formula & case & functional & remark & result \\
\hline
HfO₂:(La,Ta) in the polar Pca2₁ phase, on 6.25% and 6.25% of cation sites respectively & fully relaxed, one Hf₂₈La₂Ta₂O₆₄ SQS, uniform shift-across (SA) switching path through Pbcm, O passing through the cation planes & r²SCAN+rVV10 & not checked against measurements & switching barrier Eb 150.2 meV per formula unit; E_reversed − E_initial (dopants fixed in place) 0.8 meV per formula unit; Ps = ΔP/2 along the c axis 68.2 μC/cm2 \\
wurtzite AlN with Si on 18.8% of the cation sites and compensating vacancies on 6.25% of the cation sites & stress-free, one quasi-random Al36Si9N48 cell, uniform polarization reversal through the layered hexagonal structure & DFT (LDA) & not checked against measurements & switching barrier Eb 188.4 meV per formula unit; E_reversed − E_initial (dopants fixed in place) 12.1 meV per formula unit; Ps = ΔP/2 along the c axis 139.8 μC/cm2 \\
HfO₂ (polar orthorhombic, Pca2_1) co-doped with La on 3.12% and Gd on 3.12% of cation sites, with charge-compensating vacancies on 1.56% of the O sublattice & cell relaxed to zero stress, single Hf₃₀LaGdO₆₃ SQS, lowest-energy polarization inversion path found with no imposed uniformity, 32 f.u. & DFT-r2SCAN & not checked against measurements & switching barrier Eb 50.4 meV per formula unit \\
wurtzite Al0.75Sc0.25N with Mg on 2.08% of the cation sites and O on 2.08% of the anion sites & stress-free, one quasi-random Al35Sc12MgN47O cell, lowest unconstrained path found for polarization reversal in 48 formula units & DFT-PBEsol & not checked against measurements & switching barrier Eb 71.5 meV per formula unit \\
scandium-doped wurtzite GaN (50% of cation sites) & (0001) film, +3% biaxial strain, one Ga₂₄Sc₂₄N₄₈ SQS, lowest-barrier unconstrained switching path found, 48 f.u. & DFT (LDA) & not checked against measurements & switching barrier Eb 25.3 meV per formula unit \\
vacancy-compensated Mg-doped Pca2₁ HfO₂, Mg on 3.12% of cation sites and vacancies on 1.56% of O sites & (111) film with εxx = εyy = 0% in the film plane, one Hf₃₁MgO₆₃ SQS supercell, homogeneous reversal, former spacer layers carrying the polarization afterwards and former polar layers acting as spacers & DFT-PBEsol & not checked against measurements; another path to the same state is lower & switching barrier Eb 80.7 meV per formula unit \\
wurtzite GaN with In on 41.7% of the cation sites & stress-free, one quasi-random Ga28In20N48 cell, uniform polarization reversal through the layered hexagonal structure & DFT-PBEsol & not checked against measurements & switching barrier Eb 386.3 meV per formula unit; E_reversed − E_initial (dopants fixed in place) -0.3 meV per formula unit; Ps = ΔP/2 along the c axis 121.8 μC/cm2 \\
polar orthorhombic (Pca21) ZrO2 with Sc on 3.12% of the cation sites and Ta on 3.12% of the cation sites & stress-free, one quasi-random Zr30ScTaO64 cell, uniform polarization reversal with oxygen crossing the cation planes, through Pbcm & HSE06 on r²SCAN+rVV10 geometries & not checked against measurements & switching barrier Eb 163.8 meV per formula unit \\
vacancy-compensated Ca-doped Pca2₁ ZrO₂, Ca on 3.12% of cation sites and vacancies on 1.56% of O sites & (001) film, 0% biaxial strain, one Zr₃₁CaO₆₃ SQS, lowest-barrier unconstrained switching path found, 32 f.u. & r²SCAN+rVV10 & not checked against measurements & switching barrier Eb 28.0 meV per formula unit \\
vacancy-compensated Yb-doped Pca2₁ HfO₂, Yb on 12.5% of cation sites and vacancies on 3.12% of O sites & fully relaxed, one Hf₂₈Yb₄O₆₂ SQS, uniform shift-across (SA) switching path through Pbcm, O passing through the cation planes & HSE06 on r²SCAN+rVV10 geometries & not checked against measurements & switching barrier Eb 204.9 meV per formula unit \\
wurtzite AlN co-doped with Li (4.17% of cation sites) and V (4.17% of cation sites) & 0 GPa, one Al₄₄Li₂V₂N₄₈ quasirandom supercell, spatially uniform +P to −P switching through P6_3/mmc & DFT-PBEsol & not checked against measurements & switching barrier Eb 138.4 meV per formula unit; E_reversed − E_initial (dopants fixed in place) 4.6 meV per formula unit; Ps = ΔP/2 along the c axis 132.5 μC/cm2 \\
vacancy-compensated Lu-doped Pca2₁ Hf₀.₅Zr₀.₅O₂, Lu on 6.25% of cation sites and vacancies on 1.56% of O sites & cell relaxed to zero stress, single Hf₁₅Zr₁₅Lu₂O₆₃ SQS, lowest-energy polarization inversion path found with no imposed uniformity, 32 f.u. & DFT (LDA) & not checked against measurements & switching barrier Eb 34.9 meV per formula unit \\
vacancy-compensated Gd-doped Pca2₁ ZrO₂, Gd on 6.25% of cation sites and vacancies on 1.56% of O sites & biaxially strained (+1%) (111) film, single Zr₃₀Gd₂O₆₃ SQS, coherent polarization reversal, O-crossing path through Pbcm (cation planes traversed) & HSE06 on r²SCAN+rVV10 geometries & not checked against measurements & switching barrier Eb 182.0 meV per formula unit \\
scandium-doped wurtzite GaN (25% of cation sites) & (0001) film, +3% biaxial strain, one Ga₃₆Sc₁₂N₄₈ SQS, lowest-barrier unconstrained switching path found, 48 f.u. & DFT-PBEsol & not checked against measurements & switching barrier Eb 70.4 meV per formula unit \\
Hf₀.₅Zr₀.₅O₂ (polar orthorhombic, Pca2_1) co-doped with La on 6.25% and Si on 3.12% of cation sites, with charge-compensating vacancies on 1.56% of the O sublattice & zero pressure, single Zr₁₅Hf₁₄La₂SiO₆₃ SQS realization, uniform (no nucleation or domain walls) switching through the tetragonal phase & DFT-PBEsol & not checked against measurements; includes an atom's hop to another site & switching barrier Eb 33.5 meV per formula unit; E_reversed − E_initial (dopants fixed in place) -9.4 meV per formula unit; Ps = ΔP/2 along the c axis 46.3 μC/cm2 \\
ZrO₂:(La,Ta) in the polar Pca2₁ phase, on 12.5% and 12.5% of cation sites respectively & all stresses relaxed to zero, one SQS model Zr₂₄La₄Ta₄O₆₄, homogeneous (not domain-wall) switching with polar and spacer layers swapped & r²SCAN+rVV10 & not checked against measurements; the polar phase is strongly distorted & switching barrier Eb 14.2 meV per formula unit; E_reversed − E_initial (dopants fixed in place) -7.7 meV per formula unit; Ps = ΔP/2 along the c axis 38.9 μC/cm2 \\
HfO₂:(Lu,Nb) in the polar Pca2₁ phase, on 3.12% and 3.12% of cation sites respectively & zero pressure, single Hf₃₀LuNbO₆₄ SQS realization, uniform (no nucleation or domain walls) switching through the tetragonal phase & DFT-PBEsol & not checked against measurements & switching barrier Eb 72.8 meV per formula unit; E_reversed − E_initial (dopants fixed in place) -1.0 meV per formula unit; Ps = ΔP/2 along the c axis 54.4 μC/cm2 \\
vacancy-compensated Pb-doped Pca2₁ ZrO₂, Pb on 9.38% of cation sites and vacancies on 4.69% of O sites & cell relaxed to zero stress, single Zr₂₉Pb₃O₆₁ SQS, lowest-energy polarization inversion path found with no imposed uniformity, 32 f.u. & HSE06 on r²SCAN+rVV10 geometries & not checked against measurements & switching barrier Eb 51.7 meV per formula unit \\
wurtzite GaN co-doped with Ca (8.33% of cation sites) and Ge (8.33% of cation sites) & cell relaxed to zero stress, single Ga₄₀Ca₄Ge₄N₄₈ SQS, lowest-energy polarization inversion path found with no imposed uniformity, 48 f.u. & DFT-r2SCAN & not checked against measurements & switching barrier Eb 89.8 meV per formula unit \\
polar orthorhombic (Pca21) Hf0.5Zr0.5O2 with Sn on 6.25% of the cation sites and uncompensated vacancies on 1.56% of the O sites & stress-free, one quasi-random Hf15Zr15Sn2O63 cell, uniform polarization reversal through the tetragonal structure & DFT-r2SCAN & not checked against measurements & switching barrier Eb 55.4 meV per formula unit; E_reversed − E_initial (dopants fixed in place) 29.0 meV per formula unit; Ps = ΔP/2 along the c axis 45.8 μC/cm2 \\
vacancy-compensated In-doped Pca2₁ ZrO₂, In on 12.5% of cation sites and vacancies on 3.12% of O sites & zero pressure, single Zr₂₈In₄O₆₂ SQS realization, uniform (no nucleation or domain walls) switching through the tetragonal phase & DFT-r2SCAN & not checked against measurements & switching barrier Eb 28.6 meV per formula unit; E_reversed − E_initial (dopants fixed in place) 26.3 meV per formula unit; Ps = ΔP/2 along the c axis 38.7 μC/cm2 \\
lanthanum-doped wurtzite GaN (16.7% of cation sites) & (0001) film, -3% biaxial strain, one Ga₄₀La₈N₄₈ SQS, lowest-barrier unconstrained switching path found, 48 f.u. & r²SCAN+rVV10 & not checked against measurements & switching barrier Eb 74.1 meV per formula unit \\
wurtzite AlN with Zn on 33.3% of the cation sites and Ta on 16.7% of the cation sites & stress-free, one quasi-random Al24Zn16Ta8N48 cell, lowest unconstrained path found for polarization reversal in 48 formula units & DFT (LDA) & not checked against measurements & switching barrier Eb 51.9 meV per formula unit \\
polar orthorhombic (Pca21) HfO2 with Gd on 6.25% of the cation sites, Ce on 3.12% of the cation sites and compensating vacancies on 1.56% of the O sites & stress-free, one quasi-random Hf29Gd2CeO63 cell, uniform polarization reversal with oxygen crossing the cation planes, through Pbcm & r²SCAN+rVV10 & not checked against measurements & switching barrier Eb 156.8 meV per formula unit; E_reversed − E_initial (dopants fixed in place) 18.6 meV per formula unit; Ps = ΔP/2 along the c axis 68.4 μC/cm2 \\